First-principles data

WC gives AgTlSe2 (I-42d) (remark: doubtful: it includes the strain energy of another functional's geometry) a formation energy of -0.15 eV atom⁻¹.

DFT-PBEsol predicts that Hf4TiSi5 (Immm) has a formation energy of -0.56 eV atom⁻¹.

optB88-vdW predicts that Fe2PtPd (I4/mmm) (remark: doubtful: it includes the strain energy of another functional's geometry) has a formation energy of -0.14 eV atom⁻¹.

DFT-PBE predicts that Pb2HfSnO6 (I4mm) (remark: doubtful: it includes the strain energy of another functional's geometry) has a formation energy of -1.95 eV atom⁻¹.

vdW-DF-cx gives Sr2HfZrO6 (P4/mmm) (remark: doubtful: it includes the strain energy of another functional's geometry) a formation energy of -3.68 eV atom⁻¹.

PET-OMat-S (machine-learned potential) gives HfCoNiSi2 (F222) (F222 configuration) a formation energy of -0.74 eV atom⁻¹.

DFT-PBE gives Sr2HfTiO6 (Pmm2) (remark: doubtful: it includes the strain energy of another functional's geometry) a formation energy of -3.25 eV atom⁻¹.

PET-OMat-S (machine-learned potential) gives SnSi5 (I-4m2) a formation energy of 0.10 eV atom⁻¹.

DFT-r2SCAN gives La2HfN2Se2 (P-6m2) a formation energy of -1.53 eV atom⁻¹.

PBE+D3(BJ) predicts that W2Mo2SeTe7 (Pm) has a formation energy of -0.21 eV atom⁻¹.

SCAN gives LaCo2Si (R-3m) (remark: doubtful: it includes the strain energy of another functional's geometry) a formation energy of -0.38 eV atom⁻¹.

revPBE gives Zr4IrCu3 (P4/mmm) a formation energy of -0.32 eV atom⁻¹.

DFT (LDA) predicts that Pb2TiSnO6 (Pmm2) (remark: doubtful: it includes the strain energy of another functional's geometry) has a formation energy of -2.05 eV atom⁻¹.

DFT-r2SCAN gives Ba2HfZrO6 (P4/mmm) (remark: doubtful: it includes the strain energy of another functional's geometry) a formation energy of -3.68 eV atom⁻¹.

MACE-MPA-0 (machine-learned potential) gives Bi2PbSnO6 (Pmm2) a formation energy of -1.32 eV atom⁻¹.

PBE+D3(BJ) gives Sb2O3 (P42/mcm) (remark: doubtful: it includes the strain energy of another functional's geometry) a formation energy of -1.02 eV atom⁻¹. When Sb4O6 (phase not stated) is measured, the formation enthalpy is -1441 kJ/mol (298.15 K).

DFT-PBE gives Ti4ZnPbC2 (P-6m2) a formation energy of -0.59 eV atom⁻¹.

TPSS gives Al2NP (R-3m) (remark: doubtful: it includes the strain energy of another functional's geometry) a formation energy of -0.50 eV atom⁻¹.

DFT (LDA) gives BaSrTi2O6 (P4/mmm) a formation energy of -3.78 eV atom⁻¹.

MACE-MPA-0+D3(BJ) (machine-learned potential) gives Zn2ScAl3O8 (Cm) a formation energy of -2.81 eV atom⁻¹.

DFT (LDA) predicts that Ba2CaSn3O9 (Cmmm) (remark: doubtful: it includes the strain energy of another functional's geometry) has a formation energy of -2.54 eV atom⁻¹.

DFT-PBE gives GaAlP2 (Pmn21) a formation energy of -0.53 eV atom⁻¹.

WC gives Pd8Pb3Si (P-6m2) (remark: doubtful: it includes the strain energy of another functional's geometry) a formation energy of -0.27 eV atom⁻¹.

DFT-PBE gives epsilon-FeSi a formation energy of -0.51 eV atom⁻¹. Experiment gives it a formation enthalpy of -19 kcal/mol, or -0.412 eV/atom (298 K).